Within r2SCAN on HSE06 geometries, platinum incorporated on the magnesium sublattice in rock-salt magnesium monoxide (charge 0, spin 1, about Oh symmetry, nucleus: Mg with 6 O at 2.10 to 2.12 Å, 2.99 Å from the atom with the most spin, mean of 12 alike) (remark: the isotropic part lacks core polarization) is found to have a ²⁵Mg isotropic hyperfine coupling constant of 0.38 MHz and an anisotropic ²⁵Mg hyperfine coupling constant b (A∥ = a + 2b) of -0.12 MHz.
A defect pair of magnesium incorporated on the silicon sublattice and a fluorine interstitial in 4H-carborundum (4H polytype, charge +1, spin 1, on the quasi-cubic site of Si, about Cs symmetry, nucleus: Mg with 1 F at 1.78 Å, 4 C at 2.03 to 2.23 Å and 3 Si at 2.55 to 2.58 Å, part of the defect, 2.12 Å from the atom with the most spin) was studied in PBEsol on HSE06 geometries (remark: the isotropic part lacks core polarization), where its ²⁵Mg isotropic hyperfine coupling constant equals 2.22 MHz and its anisotropic ²⁵Mg hyperfine coupling constant b (A∥ = a + 2b) equals 1.47 MHz.
Within r2SCAN on HSE06 geometries, Mg on Ga's site next to Mg on Ga's site in β-Ga2O3 (space group C2/m) (charge 0, spin 1, on the Ga site with 4 O at a mean 1.84 Å and the Ga site with 6 O at a mean 2.00 Å, about C1 symmetry, nucleus: Mg with 6 O at 2.01 to 2.13 Å, part of the defect, 2.08 Å from the atom with the most spin) (remark: the isotropic part lacks core polarization) is found to have a ²⁵Mg isotropic hyperfine coupling constant of 1.13 MHz and an anisotropic ²⁵Mg hyperfine coupling constant b (A∥ = a + 2b) of -0.10 MHz.
A defect pair of carbon incorporated on the nitrogen sublattice and magnesium incorporated on the aluminum sublattice in wurtzite aluminium nitride (space group P6_3mc, hexagonal) (charge +1, spin 1/2, about C1 symmetry, nucleus: Mg with 3 N at 1.99 to 2.05 Å and 1 C at 2.37 Å, part of the defect, 2.37 Å from the atom with the most spin) was studied in DFT-HSE06 (remark: this charge is never the stable one; the isotropic part lacks core polarization), where its ²⁵Mg isotropic hyperfine coupling constant equals -4.53 MHz and its anisotropic ²⁵Mg hyperfine coupling constant b (A∥ = a + 2b) equals -1.57 MHz.
Within DD-PBE0 on HSE06 geometries, a defect pair of germanium incorporated on the aluminum sublattice and magnesium incorporated on the aluminum sublattice in sapphire (aluminum(III) oxide) (charge +1, spin 1/2, about C1 symmetry, nucleus: Mg with 6 O at 1.93 to 2.11 Å, part of the defect, 2.01 Å from the atom with the most spin) (remark: HSE06, which gave the structure, may spread the hole too far; the isotropic part lacks core polarization) is found to have a ²⁵Mg isotropic hyperfine coupling constant of 1.87 MHz and an anisotropic ²⁵Mg hyperfine coupling constant b (A∥ = a + 2b) of -0.55 MHz.